First-principles data

monoclinic HfO$_{2}$, C$_{O}$-La$_{Hf}$ complex, on the O site with 3 Hf neighbours at a mean 2.08 Å, net spin 0 μB at charge +3 and 1 μB at charge +2 by HSE06 (remark: it has rearranged away from the named sites; such values missed their lab check) → photoluminescence linewidth at 0 K for recombination of a conduction-band electron with the defect in charge state +3 0.52 eV
diamond cubic Si, B$_{Si}$-Si$_{i}$ complex, net spin 1 μB at charge 0 and 0 μB at charge -1 by DD-r2SCAN (remark: one charge is never the lowest (negative U); such values missed their lab check) → emission bandwidth at 0 K for hole capture by a center of charge -1 0.16 eV
cubic diamond (C), Si$_{C}$-H$_{i}$ complex, net spin 1 μB at charge 0 and 0 μB at charge -1, in a metastable form at charge -1 by HISS (remark: the pair isn't bound at some charges; such values missed their lab check) → photoluminescence linewidth at 0 K for recombination of a conduction-band electron with the defect in charge state 0 0.33 eV, emission bandwidth at 0 K for hole capture by a center of charge -1 0.31 eV